tetragonal La2BiO2 in No. 139 by LDA (VWN) → density of states within about 0.4 eV of the Fermi level 0.167 states/eV per atom
chalcostibite CuSbS2, W incorporated on the Cu sublattice (WCu), 1 out of 8 by r2SCANh → net spin moment of the cell 1 μB, largest spin moment on one atom 0.592 μB
monoclinic ordered YNiAl1.5Ga0.5 in No. 8 by r2SCAN+rVV10 → volume 17.4 Å³ per atom
tetragonal Ti4VIr3 in No. 139, (100) surface plane, t_film = 4.3 Å by DFT (r2SCAN) → spin polarisation near the Fermi level -2.79 %, largest spin moment on one atom 2.507 μB
TiRhPdGa in I-4m2, neutral Ga vacancy, 32-atom cell by MS-B86bl (remark: doubtful: the average over energy may be far from the value at the Fermi level itself, and can even change the other way) → density of states within about 0.4 eV of the Fermi level 0.409 states/eV per atom
BaSr2LaRuZnO8 in Amm2 by hybrid DFT (HSE06) → density 6.203 g/cm³, mean distance to the nearest neighbour 2.124 Å, lattice constant a 5.569 Å, lattice constant b 5.605 Å, lattice constant c 12.79 Å, mean distance from Sr to its nearest neighbour 2.495 Å
triclinic Al7P4Sb2As in No. 1 by vdW-DF2 → formation energy -0.65 eV per atom
tetragonal ordered Ba0.5Sr0.5O in No. 123 by LDA (VWN) → calculated band gap 2.07 eV